Crystal, Symmetry, System, Functional, Remark, Result, measured
Cd2As3I, "C2/c, No. 15", -, DFT-LDA, -, calculated widest DOS gap near the Fermi level E_F 0.648 eV; calculated gap between the highest occupied and lowest unoccupied levels 0.648 eV, -
NiCu2Sn4, "R-3m, No. 166", -, r2SCAN+rVV10, -, N(E) within ~0.2 eV of E_F 0.366 states/eV per atom, -
WFePt2, "I4/mmm, No. 139", "(100) slab, 5.7 Å film", vdW-DF-C09, -, N(E) within ~0.2 eV of E_F 1.026 states/eV per atom; spin polarisation in the vicinity of the Fermi level -21.19 %; largest on-site spin moment 2.906 μ_B, -
LaScNiS3, "P21/m, No. 11", "(010) slab, 3.7 Å film", r2SCAN+rVV10, -, electron affinity (EA) 3.12 eV, -
MgGd3AlS7, "P63, No. 173", -, DFT (PBEsol), -, unit-cell parameter a 9.645 Å; unit cell dimension c 6.082 Å, -
Pb4Sn2SeTe5, P3m1, "Au substituting for Pb (site 4 of 4), 1 in 12", r2SCAN meta-GGA, -, unit-cell parameter a 4.551 Å; unit cell dimension c 22.22 Å; mean dopant–neighbour distance over the 6 closest atoms 3.131 Å; relative change in mean atomic volume -0.972 %, -
BaCu2HfSe4, I222, -, HSE06 hybrid DFT, -, V/N 27.5 Å³/atom, -
Sn2SSe3, R-3m, -, HSE06+D3, -, calculated minimum direct energy gap 1.313 eV, -
In3S4, "I41/amd, No. 141", "Bi_{In} (4-fold site), 1 in 12", DFT (PBEsol), -, N(E) within ~0.4 eV of E_F 0.302 states/eV per atom, -
Na2ZnPH, P21/m, -, PET-MAD-S 1.6 (machine-learned potential), without LO-TO splitting, ω_max(Γ) 1248 cm⁻¹, -
NbTi3O8, "C2/m, No. 12", "neutral V_{Ti} (site 2 of 2), 36-atom cell", r2SCAN meta-GGA, -, average outward relaxation of the first-neighbor shell around the defect 0.162 Å; largest host-atom relaxation distance 0.209 Å, -
InNiGe, "F-43m, No. 216", -, r2SCAN meta-GGA, -, unit-cell parameter a 5.928 Å, -
KTaO3, Pm-3m, "Y substituting for Ta, 1 in 7", HSE06 hybrid DFT, doubtful: it includes the strain energy of another functional's geometry, substitution energy E_sub 4.88 eV, -
Ga2BP2As, "I-4m2, No. 119", -, MACE-MPA-0 (machine-learned potential), -, V/N 18.1 Å³/atom, -
Ni2AuCu, P4mm, "(110) surface, 3.8 Å film", HSEsol, doubtful: it includes the strain energy of another functional's geometry, surface formation energy 1.33 J/m², -
Cd4Zn2SeS3Te2, "Cm, No. 8", -, DFT (PBEsol), -, V/N 26.4 Å³/atom, -
Zr, Fm-3m, "(110) surface, 14.2 Å film", HSE06 hybrid DFT, doubtful: it includes the strain energy of another functional's geometry, surface formation energy 1.71 J/m², "Zr (α (hcp), P63/mmc): mean surface energy = 1.9 J/m²"
TaW3N4, "Pmm2, No. 25", -, r2SCAN+D3(BJ)-ATM+SOC, -, N(E) within ~0.4 eV of E_F 0.442 states/eV per atom, -
Y2Al, Pnma, "(001) surface, 4.7 Å film", mBEEF, "doubtful: the average over energy may be far from the value at the Fermi level itself, and can even change the other way", N(E) within ~0.2 eV of E_F 0.879 states/eV per atom, -
HfSnS4, "P-3m1, No. 164", "Al_{Sn}, 25% Al", TASK, "doubtful: the moment doesn't fit the electron count, so bands are partly filled on this k-mesh", calculated widest DOS gap near the Fermi level E_F 0.651 eV; calculated gap between the highest occupied and lowest unoccupied levels 0.000 eV, -
CoNi6Ge4, "P3m1, No. 156", "neutral Ge_{i}, 33-atom cell, from the pure elements", DFT-LDA, doubtful: it includes the strain energy of another functional's geometry, formation energy -0.14 eV, -
Ga4As3Bi, C2, "Zn substituting for Ga (next to 2 As and 2 Bi), 1 in 24", HSE06 hybrid DFT, doubtful: it includes the strain energy of another functional's geometry, substitution energy E_sub 0.41 eV, -
Pd3RhNi, "Cm, No. 8", -, r2SCAN meta-GGA, -, mean bond length at the Rh site for 12-fold coordination 2.707 Å; mean bond length at the Pd site for 12-fold coordination 2.715 Å, -
MnAu2Al, "P4/mmm, No. 123", -, WC, not the ground state, N(E) within ~0.4 eV of E_F 0.486 states/eV per atom; spin polarisation in the vicinity of the Fermi level -35.30 %; largest on-site spin moment 3.881 μ_B, -
BaZn2GaP, "I4mm, No. 107", "neutral Ga_{Zn}, 25-atom cell, from the pure elements", DFT (PBEsol), -, formation energy 0.08 eV, -
HfAu2Zn, "Fm-3m, No. 225", "(110) slab, 9.2 Å film", DFT-LDA, -, work function Φ 4.44 eV, -
AgIn3As2Te2, "P-4m2, No. 115", "Sn_{In} (next to 2 As and 2 Te), 1 in 12", SCAN+rVV10, doubtful, net spin magnetization integrated over the cell 0.250 μ_B; largest on-site spin moment 0.037 μ_B, -
SrHN, Pnma, "(010) surface, 9.7 Å film", r2SCAN meta-GGA, -, surface formation energy 0.85 J/m², -
Mg2AgGaSe4, "I-42m, No. 121", -, DFT-LDA, -, E_f -0.78 eV atom⁻¹, -
CsBr3, "R-3m, No. 166", -, PET-MAD-S 1.6 (machine-learned potential), -, V/N 38.2 Å³/atom, -
ordered W1.5Mo1.5Al, "Pmm2, No. 25", "Si_{Al} (site 1 of 2), 1 in 8", PET-OMAD-S (machine-learned potential), -, substitution energy E_sub -0.43 eV, -
LaAgSeTe, "R-3m, No. 166", "N_{Se}, 1 in 8", r2SCAN meta-GGA, -, unit-cell parameter a 4.692 Å; unit cell dimension c 36.87 Å; mean dopant–neighbour distance over the 4 closest atoms 2.581 Å; relative change in mean atomic volume -1.558 %, -